Simulation summary

compound  symmetry  system  theory  remark  result
Pb8Te  I4/mmm  -  hybrid DFT (HSE06)  doubtful: it includes the strain energy of another functional's geometry  formation energy from the elements 0.00 eV atom⁻¹
Ni2CoNaO6(010) surface  C2/m  12.5 Å film  DFT-PBEsol  -  maximum site-projected spin moment 0.695 Bohr magnetons
skutterudite Ru4NdSb12  -  neutral Sb_{Ru} center, 34-atom cell  MVS  -  mean density of states in a window of roughly ±0.4 eV centred on E_F 0.293 states/eV per atom; spin polarisation of the electronic states near the Fermi level 44.31 %; net μ_spin per cell 7.14 Bohr magnetons; maximum site-projected spin moment 3.447 Bohr magnetons
NbHf4N4(001) surface  I4/m  9.1 Å film  DFT-PBEsol  -  work function 2.98 eV